compound, symmetry, system, theory, remark, Sharvin conductance per unit width with EF shifted by -0.2 eV [G₀/nm], Sharvin conductance per unit width with EF shifted by -0.1 eV [G₀/nm], Sharvin conductance per unit width with EF shifted by +0.1 eV [G₀/nm], Sharvin conductance per unit width with EF shifted by +0.2 eV [G₀/nm]
tetragonal niobium arsenide NbAs, "I41md, #109", "freestanding 2.95-nm-thick (001)-oriented thin film, thickness: 20 atomic layers, termination: asymmetric (Nb on top), top-side adsorbate: ordered O at 8.3 atoms/nm², temperature: 300 K, transport axis: in-plane <100> with the higher conductance", PBEsol on rescaled r2SCAN geometries, not checked against measurements, 9.76, 7.92, 6.43, 7.70